Task: estimate the HSE06 on r²SCAN geometries result for an O vacancy (charge +1; the missing O was bonded to 1 In and 2 Ga; nearest metals Ga at 1.8 Å, Ga at 1.8 Å, In at 2.5 Å, Ga at 3.0 Å and Zn at 3.2 Å) in amorphous phase of In-Ga-Zn-O with 1:3:2 cation stoichiometry (remark: not checked against measurements; a learned potential made the glass; this form is never the stable one in HSE06).
Answer: root-mean-square width of the entire electron spin resonance spectrum arising from indium, gallium and hydrogen hyperfine interactions 47.8 mT, standard deviation of the full EPR spectrum due to In, Ga and H hyperfine splittings excluding the largest-contributing nucleus 27.5 mT and spin PR (fraction of the ~170-atom supercell) 0.044

Task: estimate the HSE06 on r²SCAN geometries result for interstitial H (charge 0; as H on metal; nearest metals Zn at 2.0 Å, Zn at 2.1 Å, Ga at 2.8 Å, Zn at 2.9 Å and Ga at 3.0 Å) in amorphous phase of In-Ga-Zn-O with 2:2:1 cation stoichiometry (remark: not checked against measurements; a learned potential made the glass; this form is never the stable one in HSE06).
Answer: root-mean-square width of the entire electron spin resonance spectrum arising from indium, gallium and hydrogen hyperfine interactions 21.4 mT, standard deviation of the full EPR spectrum due to In, Ga and H hyperfine splittings excluding the largest-contributing nucleus 1.4 mT and spin PR (fraction of the ~170-atom supercell) 0.022

Q: What does HSE06 on r²SCAN geometries give for an O vacancy (charge +1; the missing O was bonded to 1 In, 1 Ga and 1 Zn; nearest metals In at 1.9 Å, Zn at 2.2 Å, Ga at 2.8 Å, Zn at 3.1 Å and Zn at 3.3 Å) in amorphous In-Ga-Zn oxide (In:Ga:Zn = 1:1:4) (remark: not checked against measurements; a learned potential made the glass; it may ionize in a larger cell; this form is never the stable one in HSE06)?
A: The root-mean-square width of the entire electron spin resonance spectrum arising from indium, gallium and hydrogen hyperfine interactions is 461.4 mT, the standard deviation of the full EPR spectrum due to In, Ga and H hyperfine splittings excluding the largest-contributing nucleus is 17.3 mT and the spin PR (fraction of the ~160-atom supercell) is 0.043.

Q: What does r2SCAN give for an O vacancy (charge +1; the missing O was bonded to 2 Ga and 1 Zn; nearest metals Ga at 1.8 Å, Zn at 2.5 Å, Ga at 2.7 Å, Zn at 3.6 Å and Ga at 3.7 Å) in amorphous Ga-Zn oxide (Ga:Zn = 1:1) (remark: not checked against measurements; a learned potential made the glass; this form is never the stable one in HSE06)?
A: The root-mean-square width of the entire electron spin resonance spectrum arising from indium, gallium and hydrogen hyperfine interactions is 138.6 mT, the standard deviation of the full EPR spectrum due to In, Ga and H hyperfine splittings excluding the largest-contributing nucleus is 3.9 mT and the spin PR (fraction of the ~160-atom supercell) is 0.020.

Task: estimate the HSE06 on r²SCAN geometries result for an O vacancy (charge +1; the missing O was bonded to 3 In and 1 Ga; nearest metals In at 2.3 Å, Ga at 2.3 Å, In at 2.4 Å, In at 2.5 Å and In at 3.6 Å) in low-density amorphous structure of InGaZnO₄ at 4.75 grams per cubic centimetre (remark: not checked against measurements; a learned potential made the glass; this form is never the stable one in HSE06).
Answer: root-mean-square width of the entire electron spin resonance spectrum arising from indium, gallium and hydrogen hyperfine interactions 287.9 mT, standard deviation of the full EPR spectrum due to In, Ga and H hyperfine splittings excluding the largest-contributing nucleus 110.0 mT and spin PR (fraction of the ~170-atom supercell) 0.052

Q: What does HSE06 on r²SCAN geometries give for an O vacancy (charge +1; the missing O was bonded to 4 In; nearest metals In at 1.8 Å, In at 2.1 Å, In at 2.2 Å, In at 2.6 Å and In at 3.6 Å) in amorphous phase of In-Ga-Zn-O with 4:1:1 cation stoichiometry (remark: not checked against measurements; a learned potential made the glass; this form is never the stable one in HSE06)?
A: The root-mean-square width of the entire electron spin resonance spectrum arising from indium, gallium and hydrogen hyperfine interactions is 220.6 mT, the standard deviation of the full EPR spectrum due to In, Ga and H hyperfine splittings excluding the largest-contributing nucleus is 71.1 mT and the spin PR (fraction of the ~170-atom supercell) is 0.060.

Q: What does HSE06 on r²SCAN geometries give for an O vacancy holding two H (charge +1; as H2; the missing O was bonded to 1 In and 2 Ga; nearest metals Ga at 1.9 Å, Ga at 2.2 Å, In at 2.4 Å, Ga at 3.3 Å and Ga at 3.6 Å) in amorphous oxide of In and Ga in the atomic ratio 1:5 (remark: not checked against measurements; a learned potential made the glass; this form is never the stable one in HSE06)?
A: The root-mean-square width of the entire electron spin resonance spectrum arising from indium, gallium and hydrogen hyperfine interactions is 59.4 mT, the standard deviation of the full EPR spectrum due to In, Ga and H hyperfine splittings excluding the largest-contributing nucleus is 27.9 mT and the spin PR (fraction of the ~180-atom supercell) is 0.041.

Task: estimate the LAK on r²SCAN geometries result for an O vacancy holding one H (charge 0; as H on metal; the missing O was bonded to 2 In and 1 Zn; nearest metals In at 2.3 Å, Zn at 2.5 Å, Zn at 2.6 Å, In at 2.7 Å and In at 2.8 Å) in amorphous oxide of In and Zn in the atomic ratio 1:5 (remark: not checked against measurements; a learned potential made the glass; the structure isn't a minimum in HSE06; this form is never the stable one in HSE06).
Answer: root-mean-square width of the entire electron spin resonance spectrum arising from indium, gallium and hydrogen hyperfine interactions 248.9 mT, standard deviation of the full EPR spectrum due to In, Ga and H hyperfine splittings excluding the largest-contributing nucleus 9.5 mT and spin PR (fraction of the ~150-atom supercell) 0.054

Task: estimate the LAK on r²SCAN geometries result for an O vacancy (charge +1; the missing O was bonded to 2 In and 1 Ga; nearest metals Ga at 1.7 Å, In at 1.9 Å, In at 2.7 Å, Ga at 3.1 Å and Ga at 3.3 Å) in amorphous oxide of In and Ga in the atomic ratio 1:1 (remark: not checked against measurements; a learned potential made the glass; this form is never the stable one in HSE06).
Answer: root-mean-square width of the entire electron spin resonance spectrum arising from indium, gallium and hydrogen hyperfine interactions 162.4 mT, standard deviation of the full EPR spectrum due to In, Ga and H hyperfine splittings excluding the largest-contributing nucleus 49.1 mT and spin PR (fraction of the ~180-atom supercell) 0.044

Q: What does r2SCAN give for interstitial H (charge 0; as H on metal; nearest metals Zn at 1.8 Å, Zn at 2.3 Å, Zn at 2.4 Å, Ga at 2.7 Å and Ga at 2.8 Å) in amorphous oxide of Ga and Zn in the atomic ratio 1:2 (remark: not checked against measurements; a learned potential made the glass; the structure isn't a minimum in HSE06; this form is never the stable one in HSE06)?
A: The root-mean-square width of the entire electron spin resonance spectrum arising from indium, gallium and hydrogen hyperfine interactions is 18.0 mT, the standard deviation of the full EPR spectrum due to In, Ga and H hyperfine splittings excluding the largest-contributing nucleus is 1.8 mT and the spin PR (fraction of the ~160-atom supercell) is 0.030.

Q: What does r2SCAN give for an O vacancy (charge +1; the missing O was bonded to 3 Ga; nearest metals Ga at 1.9 Å, Ga at 2.1 Å, Ga at 2.4 Å, Ga at 2.8 Å and Zn at 3.1 Å) in amorphous oxide of Ga and Zn in the atomic ratio 2:1 (remark: not checked against measurements; a learned potential made the glass; this form is never the stable one in HSE06)?
A: The root-mean-square width of the entire electron spin resonance spectrum arising from indium, gallium and hydrogen hyperfine interactions is 71.8 mT, the standard deviation of the full EPR spectrum due to In, Ga and H hyperfine splittings excluding the largest-contributing nucleus is 6.4 mT and the spin PR (fraction of the ~170-atom supercell) is 0.042.

Task: estimate the LAK on r²SCAN geometries result for an O vacancy (charge +1; the missing O was bonded to 1 In and 2 Ga; nearest metals Ga at 1.8 Å, Ga at 2.0 Å, In at 3.1 Å, Ga at 3.2 Å and Zn at 3.3 Å) in amorphous phase of In-Ga-Zn-O with 1:4:1 cation stoichiometry (remark: not checked against measurements; a learned potential made the glass; this form is never the stable one in HSE06).
Answer: root-mean-square width of the entire electron spin resonance spectrum arising from indium, gallium and hydrogen hyperfine interactions 113.5 mT, standard deviation of the full EPR spectrum due to In, Ga and H hyperfine splittings excluding the largest-contributing nucleus 7.3 mT and spin PR (fraction of the ~170-atom supercell) 0.028

Task: estimate the HSE06 on r²SCAN geometries result for an O vacancy (charge +1; the missing O was bonded to 1 In and 2 Zn; nearest metals Zn at 1.9 Å, In at 2.0 Å, Zn at 2.4 Å, Zn at 2.8 Å and In at 3.4 Å) in amorphous In-Ga-Zn oxide (In:Ga:Zn = 1:1:2) (remark: not checked against measurements; a learned potential made the glass; this form is never the stable one in HSE06).
Answer: root-mean-square width of the entire electron spin resonance spectrum arising from indium, gallium and hydrogen hyperfine interactions 297.4 mT, standard deviation of the full EPR spectrum due to In, Ga and H hyperfine splittings excluding the largest-contributing nucleus 16.8 mT and spin PR (fraction of the ~160-atom supercell) 0.050

Q: What does HSE06 on r²SCAN geometries give for an O vacancy (charge +1; the missing O was bonded to 1 Ga and 2 Zn; nearest metals Ga at 1.8 Å, Zn at 1.8 Å, Zn at 1.8 Å, Zn at 3.1 Å and Zn at 3.4 Å) in amorphous oxide of Ga and Zn in the atomic ratio 1:5 (remark: not checked against measurements; a learned potential made the glass; this form is never the stable one in HSE06)?
A: The root-mean-square width of the entire electron spin resonance spectrum arising from indium, gallium and hydrogen hyperfine interactions is 42.0 mT, the standard deviation of the full EPR spectrum due to In, Ga and H hyperfine splittings excluding the largest-contributing nucleus is 4.6 mT and the spin PR (fraction of the ~150-atom supercell) is 0.066.

Q: What does HSE06 on r²SCAN geometries give for an O vacancy (charge +1; the missing O was bonded to 3 Ga; nearest metals Ga at 1.8 Å, Ga at 1.9 Å, Ga at 2.6 Å, Ga at 3.1 Å and Ga at 3.5 Å) in amorphous Ga₂O₃ (remark: not checked against measurements; a learned potential made the glass; this form is never the stable one in HSE06)?
A: The root-mean-square width of the entire electron spin resonance spectrum arising from indium, gallium and hydrogen hyperfine interactions is 107.3 mT, the standard deviation of the full EPR spectrum due to In, Ga and H hyperfine splittings excluding the largest-contributing nucleus is 13.9 mT and the spin PR (fraction of the ~180-atom supercell) is 0.030.

Task: estimate the r2SCAN result for an O vacancy (charge +1; the missing O was bonded to 1 Ga and 3 Zn; nearest metals Ga at 1.6 Å, Zn at 2.0 Å, Zn at 2.0 Å, Zn at 2.6 Å and Zn at 3.5 Å) in amorphous phase of In-Ga-Zn-O with 1:3:6 cation stoichiometry (remark: not checked against measurements; a learned potential made the glass; this form is never the stable one in HSE06).
Answer: root-mean-square width of the entire electron spin resonance spectrum arising from indium, gallium and hydrogen hyperfine interactions 65.6 mT, standard deviation of the full EPR spectrum due to In, Ga and H hyperfine splittings excluding the largest-contributing nucleus 3.8 mT and spin PR (fraction of the ~150-atom supercell) 0.047

Task: estimate the r2SCAN result for an O vacancy (charge +1; the missing O was bonded to 1 In, 2 Ga and 1 Zn; nearest metals Ga at 1.8 Å, Ga at 1.9 Å, In at 2.2 Å, Zn at 2.2 Å and In at 3.7 Å) in amorphous phase of In-Ga-Zn-O with 2:1:1 cation stoichiometry (remark: not checked against measurements; a learned potential made the glass; this form is never the stable one in HSE06).
Answer: root-mean-square width of the entire electron spin resonance spectrum arising from indium, gallium and hydrogen hyperfine interactions 79.9 mT, standard deviation of the full EPR spectrum due to In, Ga and H hyperfine splittings excluding the largest-contributing nucleus 32.5 mT and spin PR (fraction of the ~170-atom supercell) 0.092

Q: What does HSE06 on r²SCAN geometries give for an O vacancy (charge +1; the missing O was bonded to 3 In and 1 Ga; nearest metals In at 1.9 Å, In at 2.3 Å, In at 2.5 Å, Ga at 2.8 Å and In at 3.8 Å) in amorphous phase of In-Ga-Zn-O with 3:2:1 cation stoichiometry (remark: not checked against measurements; a learned potential made the glass; it may ionize in a larger cell; this form is never the stable one in HSE06)?
A: The root-mean-square width of the entire electron spin resonance spectrum arising from indium, gallium and hydrogen hyperfine interactions is 263.4 mT, the standard deviation of the full EPR spectrum due to In, Ga and H hyperfine splittings excluding the largest-contributing nucleus is 76.0 mT and the spin PR (fraction of the ~170-atom supercell) is 0.054.

Q: What does LAK on r²SCAN geometries give for an O vacancy holding two H (charge +1; as two H on metals; the missing O was bonded to 2 Ga and 2 Zn; nearest metals Ga at 2.0 Å, Zn at 2.0 Å, Zn at 2.3 Å, Ga at 2.4 Å and Ga at 3.3 Å) in amorphous oxide of Ga and Zn in the atomic ratio 5:1 (remark: not checked against measurements; a learned potential made the glass; this form is never the stable one in HSE06)?
A: The root-mean-square width of the entire electron spin resonance spectrum arising from indium, gallium and hydrogen hyperfine interactions is 15.7 mT, the standard deviation of the full EPR spectrum due to In, Ga and H hyperfine splittings excluding the largest-contributing nucleus is 6.4 mT and the spin PR (fraction of the ~170-atom supercell) is 0.037.

Task: estimate the LAK on r²SCAN geometries result for an O vacancy holding two H (charge +1; as two H on metals; the missing O was bonded to 3 In; nearest metals In at 2.1 Å, In at 2.1 Å, In at 2.2 Å, Zn at 3.3 Å and Zn at 3.4 Å) in amorphous oxide of In and Zn in the atomic ratio 5:1 (remark: not checked against measurements; a learned potential made the glass; the structure isn't a minimum in HSE06; this form is never the stable one in HSE06).
Answer: root-mean-square width of the entire electron spin resonance spectrum arising from indium, gallium and hydrogen hyperfine interactions 17.5 mT, standard deviation of the full EPR spectrum due to In, Ga and H hyperfine splittings excluding the largest-contributing nucleus 12.9 mT and spin PR (fraction of the ~170-atom supercell) 0.036

Task: estimate the LAK on r²SCAN geometries result for an O vacancy (charge +1; the missing O was bonded to 1 In and 2 Zn; nearest metals Zn at 1.8 Å, In at 2.1 Å, Zn at 2.5 Å, In at 3.5 Å and In at 3.5 Å) in amorphous oxide of In and Zn in the atomic ratio 2:1 (remark: not checked against measurements; a learned potential made the glass; this form is never the stable one in HSE06).
Answer: root-mean-square width of the entire electron spin resonance spectrum arising from indium, gallium and hydrogen hyperfine interactions 234.7 mT, standard deviation of the full EPR spectrum due to In, Ga and H hyperfine splittings excluding the largest-contributing nucleus 5.7 mT and spin PR (fraction of the ~170-atom supercell) 0.047

Q: What does LAK on r²SCAN geometries give for an O vacancy (charge +1; the missing O was bonded to 1 In, 1 Ga and 2 Zn; nearest metals Ga at 1.9 Å, Zn at 2.2 Å, Zn at 2.2 Å, In at 2.9 Å and Ga at 3.2 Å) in amorphous phase of In-Ga-Zn-O with 4:2:3 cation stoichiometry (remark: not checked against measurements; a learned potential made the glass; this form is never the stable one in HSE06)?
A: The root-mean-square width of the entire electron spin resonance spectrum arising from indium, gallium and hydrogen hyperfine interactions is 52.7 mT, the standard deviation of the full EPR spectrum due to In, Ga and H hyperfine splittings excluding the largest-contributing nucleus is 7.8 mT and the spin PR (fraction of the ~170-atom supercell) is 0.054.

Q: What does LAK on r²SCAN geometries give for interstitial H (charge 0; as H on metal; nearest metals Zn at 1.7 Å, In at 2.2 Å, Zn at 2.3 Å, In at 2.6 Å and Zn at 2.9 Å) in amorphous oxide of In and Zn in the atomic ratio 1:1 (remark: not checked against measurements; a learned potential made the glass; the structure isn't a minimum in HSE06; this form is never the stable one in HSE06)?
A: The root-mean-square width of the entire electron spin resonance spectrum arising from indium, gallium and hydrogen hyperfine interactions is 21.7 mT, the standard deviation of the full EPR spectrum due to In, Ga and H hyperfine splittings excluding the largest-contributing nucleus is 16.0 mT and the spin PR (fraction of the ~160-atom supercell) is 0.054.

Q: What does LAK on r²SCAN geometries give for an O vacancy (charge +1; the missing O was bonded to 2 In, 1 Ga and 1 Zn; nearest metals In at 1.9 Å, Zn at 2.2 Å, Ga at 2.3 Å, In at 2.8 Å and Zn at 3.7 Å) in amorphous phase of In-Ga-Zn-O with 2:1:3 cation stoichiometry (remark: not checked against measurements; a learned potential made the glass; this form is never the stable one in HSE06)?
A: The root-mean-square width of the entire electron spin resonance spectrum arising from indium, gallium and hydrogen hyperfine interactions is 271.2 mT, the standard deviation of the full EPR spectrum due to In, Ga and H hyperfine splittings excluding the largest-contributing nucleus is 14.3 mT and the spin PR (fraction of the ~160-atom supercell) is 0.055.

Q: What does HSE06 on r²SCAN geometries give for an O vacancy (charge +1; the missing O was bonded to 1 In, 2 Ga and 1 Zn; nearest metals Ga at 1.8 Å, In at 1.9 Å, Ga at 2.1 Å, Zn at 2.5 Å and Zn at 3.5 Å) in amorphous In-Ga-Zn oxide (In:Ga:Zn = 1:2:1) (remark: not checked against measurements; a learned potential made the glass; this form is never the stable one in HSE06)?
A: The root-mean-square width of the entire electron spin resonance spectrum arising from indium, gallium and hydrogen hyperfine interactions is 135.9 mT, the standard deviation of the full EPR spectrum due to In, Ga and H hyperfine splittings excluding the largest-contributing nucleus is 40.3 mT and the spin PR (fraction of the ~170-atom supercell) is 0.045.

Task: estimate the LAK on r²SCAN geometries result for an O vacancy holding one H (charge 0; as H on metal; the missing O was bonded to 2 In and 1 Ga; nearest metals Ga at 1.6 Å, In at 2.2 Å, In at 2.7 Å, Ga at 3.1 Å and Ga at 3.4 Å) in amorphous oxide of In and Ga in the atomic ratio 1:2 (remark: not checked against measurements; a learned potential made the glass; this form is never the stable one in HSE06).
Answer: root-mean-square width of the entire electron spin resonance spectrum arising from indium, gallium and hydrogen hyperfine interactions 953.0 mT, standard deviation of the full EPR spectrum due to In, Ga and H hyperfine splittings excluding the largest-contributing nucleus 29.6 mT and spin PR (fraction of the ~180-atom supercell) 0.026